Computed values

The etch step (*O)3SiCl + Cl2(g) → (*O)2SiCl2 + *OCl (Cl2 breaking the Si-O back bond) on α-cristobalite SiO2 cut along the (101) plane and hydroxylated to 4.9 Q³ Si–OH groups per nm² (cell area 1.63 nm²) was studied in HSE06-D3(BJ)//r2SCAN+rVV10 (remark: r2SCAN+rVV10 missed its lab check on barriers; a lower path may exist), where its activation barrier (from the adsorbed state) equals 3.15 eV, its transition-state energy (relative to the separated reactants) equals 2.79 eV, its reverse barrier equals 0.68 eV and its overall barrier (largest rise from any state to a later one) equals 3.15 eV.
Within CCSD(T)//PBE0-D3(BJ), the gas-phase reaction InF2 → InF + F (remark: not checked against measurements) is found to have a bond dissociation enthalpy at 298 K of 235.3 kJ/mol.